ordered In₀.₅Ga₀.₅Te (I222) by PBE0@PBE (remark: doubtful: the step to a band edge, which was taken from another method's bands, may not hold here) -> calculated bandgap 1.1 eV